Computed values

When the reaction N-H* + Hf(NMe2)4 → N-Hf(NMe2)3* + HNMe2 (Hf(NMe2)4 = tetrakis(dimethylamido)hafnium) at a full inhibitor layer of 2,2,6,6-tetramethyl-3,5-heptanedione (enol) (bound by Hthd + NH2* → C11H19O2* + NH3; 1.7 per nm²), less one molecule per cell, on NH2/NH-terminated amorphous Si3N4 (4.3 NH2/nm², 4.3 NH/nm²) (1.16 nm² cell) is calculated with r2SCAN+rVV10 (remark: one patch of a glass that a learned potential made; the reference layer relaxed to a lower form; the slab has a lower form), the q_Bader of the reacting H atom at the transition state is 0.47 e and the q_Bader of the reacting Hf atom at the transition state is 2.46 e. When the reaction O-H* + MoO2Cl2 → O-MoO2Cl* + HCl at a full inhibitor layer of 1,2-ethanedithiol (bound by ethanedithiol + OH* → C2H5S2* + H2O; 2.7 per nm²), less one molecule per cell, on OH-terminated amorphous Al2O3 (7.2 OH nm⁻²) (1.11 nm² cell) is calculated with r2SCAN+rVV10 (remark: one patch of a glass that a learned potential made; the slab has a lower form), the q_Bader of the reacting H atom at the transition state is 0.61 e, the q_Bader of the reacting Mo atom at the transition state is 2.58 e and the q_Bader of the reacting Cl atom at the transition state is -0.67 e. When the reaction O-H* + Hf(OtBu)4 → O-Hf(OtBu)3* + tBuOH (Hf(OtBu)4 = tetrakis(tert-butoxo)hafnium) at a full inhibitor layer of butanethiol (bound by BuSH + OH* → C4H9S* + H2O; 3.3 per nm²) on OH-terminated amorphous HfO2 (6.7 OH nm⁻²) (1.19 nm² cell) is calculated with r2SCAN+rVV10 (remark: a surface atom is drawn up, over an unknown barrier; an unconfirmed saddle; one patch of a glass that a learned potential made), the q_Bader of the reacting H atom at the transition state is 0.62 e and the q_Bader of the reacting Hf atom at the transition state is 2.66 e. When the reaction O-H* + HfCl4 → O-HfCl3* + HCl at a full inhibitor layer of bis(dimethylamino)dimethylsilane (bound by SiMe2(NMe2)2 + 2 H* → SiC4H13N* + C2H7N; 2.0 per nm²), less one molecule per cell, on amorphous WO3 slab with a surface OH density of 4.1 per nm², modeling the native oxide on tungsten (1.46 nm² cell) is calculated with r2SCAN+rVV10 (remark: an unconfirmed saddle; one patch of a glass that a learned potential made), the q_Bader of the reacting H atom at the transition state is 0.55 e, the q_Bader of the reacting Hf atom at the transition state is 2.58 e and the q_Bader of the reacting Cl atom at the transition state is -0.61 e. We ran r2SCAN+rVV10 on the reaction O-H* + MoO2Cl2 → O-MoO2Cl* + HCl at a full inhibitor layer of butanethiol (bound by BuSH + OH* → C4H9S* + H2O; 2.7 per nm²) on OH-terminated amorphous TiO2 (4.1 OH nm⁻²) (1.46 nm² cell) (remark: an unconfirmed saddle; one patch of a glass that a learned potential made) and found that its q_Bader of the reacting H atom at the transition state is 0.47 e, its q_Bader of the reacting Mo atom at the transition state is 2.46 e and its q_Bader of the reacting Cl atom at the transition state is -0.51 e. When the reaction Ga(CH3)3(g) + H* → Ga(CH3)2* + CH4(g) (exchange with a surface group; the molecule's C atom bonds to the surface group's H atom, and the rest of the molecule stays on the surface) at a surface Ga atom on hydrogen-covered GaN(0001) (H on three top atoms in four, 1.05 nm² cell) is calculated with r2SCAN+rVV10 (remark: other bonds change too), the Bader charge of reacting H (TS) is 0.11 e and the Bader charge of reacting C (TS) is -0.39 e. When the reaction O-H* + VOCl3 → O-VOCl2* + HCl (first ligand exchange) on hydroxylated (101) surface of α-cristobalite SiO2, 4.9 OH nm⁻², all single silanols (1.63 nm² cell) is calculated with r2SCAN+rVV10, the Bader charge of reacting H (TS) is 0.62 e, the Bader charge of reacting V (TS) is 2.09 e and the Bader charge of reacting Cl (TS) is -0.69 e. When the reaction O-H* + MoF6 → O-MoF5* + HF on amorphous Ta2O5 with 4.7 OH per nm² (1.27 nm² cell) is calculated with r2SCAN+rVV10 (remark: one patch of a glass that a learned potential made; other bonds change too; the slab has a lower form), the q_Bader of the reacting H atom at the transition state is 0.71 e, the q_Bader of the reacting Mo atom at the transition state is 3.13 e and the q_Bader of the reacting F atom at the transition state is -0.75 e.